Simulation summary

We ran RPBE//rev-vdW-DF2 on Rh(EtCp)(cod) adsorbed on Rh(111) (cod: 1,5-cyclooctadiene) (remark: the same calculation in rev-vdW-DF2 missed its lab check) and found that its adsorption energy, with more negative values meaning stronger binding is 0.37 eV and its energy of formation from Rh(s), CH4(g) and H2(g) is 17.73 eV. When C2H6 adsorbed on bare W(110) (coverage 0.88 per nm², intact) is calculated with r2SCAN+rVV10 (remark: this method missed its lab check), the Ead (negative values indicate attraction to the surface) is -0.32 eV.